PtSnSe (Pca21), P on Se's site by r2SCAN with HSE06 band edges => trap level Et − Ev (0/−1) 0.01 eV, trap depth Ec − Et (0/−1) 0.64 eV
tetragonal AgMg2AlSe4 (#121), Al-on-Mg antisite defect by HSE06 => trap level Et − Ev (+1/0) 2.86 eV, trap depth Ec − Et (+1/0) 0.05 eV
cubic strontium titanate (#221), F on the O site by HSE06 (remark: further charges may be stable; The perfect crystal gains by a distortion that a defect or a carrier set off in another calculation, so it is probably unstable at 0 K, and these numbers are for the undistorted form) => trap level Et − Ev (+1/0) 3.34 eV, trap depth Ec − Et (+1/0) 0.00 eV
monoclinic BaGa2Si2O8 (#15), F on the O site, 8f site at (0.14, 0.05, 0.4) by r2SCAN with HSE06 band edges => trap level Et − Ev (+1/−1) 4.53 eV, trap depth Ec − Et (+1/−1) 1.47 eV
RbDyS2 (R-3m), S vacancy by DD-RSH-CAM (remark: further charges may be stable; 4f levels left out) => trap level Et − Ev (+2/+1) 2.45 eV, trap depth Ec − Et (+2/+1) 1.49 eV, trap level Et − Ev (+1/0) 3.40 eV, trap depth Ec − Et (+1/0) 0.55 eV
MgCN2 (R-3m), interstitial Cu by r2SCAN with HSE06 band edges => trap level Et − Ev (+1/−1) 3.56 eV, trap depth Ec − Et (+1/−1) 1.52 eV
silicon (Si), pair made of substitutional Sb and substitutional P by r2SCAN => trap level Et − Ev (+2/+1) 0.41 eV, trap level Et − Ev (+1/0) 0.59 eV
hafnon (hafnium silicate), pair made of N on the O site and B on the Si site by HSE06 (remark: B_Si–N_O(+1) has rearranged away from the named sites) => trap level Et − Ev (+3/+1) 1.71 eV, trap depth Ec − Et (+3/+1) 5.54 eV, trap level Et − Ev (+1/−1) 2.59 eV, trap depth Ec − Et (+1/−1) 4.65 eV